At the r2SCAN+rVV10 level, the band of the bend of SiH bonded to three Si (4 modes per cell) at the reacting site before the step BH3(g) + H* → BH2* + H2(g) (at a surface Si atom) on hydrogen-covered 2×1 silicon (001) surface (computational cell 2.4 nm² in area) shows a harmonic wavenumber of the band's lowest mode of 599 cm-1 and a harmonic wavenumber of the band's highest mode of 633 cm-1.